Task: estimate the LDA+SOC result for ordered SrSe0.25S0.75 in Cmmm (remark: doubtful).
Answer: mean electron mass 0.38 electron masses

Q: What does r2SCAN meta-GGA give for Mg2PbGeP2As2 in C2 (remark: doubtful)?
A: The mean electron mass is 0.11 electron masses.

Task: estimate the r2SCAN meta-GGA result for LiHfIrGe in F-43m.
Answer: mean electron mass 0.41 electron masses

Task: estimate the SCAN+rVV10 result for ordered Sr0.75Ca0.25Se in Cmmm (remark: doubtful).
Answer: mean electron mass 0.39 electron masses

Task: estimate the MS2 result for Sr2TeH2 in I4/mmm (remark: doubtful).
Answer: mean electron mass 0.42 electron masses

Q: What does r2SCAN meta-GGA give for ordered Cs0.5K0.5AgTe in P-3m1?
A: The mean electron mass is 0.11 electron masses.

Task: estimate the r2SCAN meta-GGA result for Cd5BeS4Se2 in Pmm2.
Answer: mean electron mass 0.16 electron masses

Task: estimate the GGA-PBEsol result for Ag2CoBr4 in I-42m (remark: doubtful).
Answer: mean electron mass 7.43 electron masses

Task: estimate the r2SCAN meta-GGA result for La6N2O2Se3S in Cm.
Answer: mean electron mass 0.95 electron masses

Task: estimate the r2SCAN meta-GGA result for NaLi2N9 in C2/m.
Answer: mean electron mass 1.34 electron masses

Q: What does r2SCAN meta-GGA give for LaScO2S in P4mm?
A: The mean electron mass is 0.93 electron masses.

Q: What does DFT-LDA give for CdZn2S3 in P3m1?
A: The mean electron mass is 0.15 electron masses.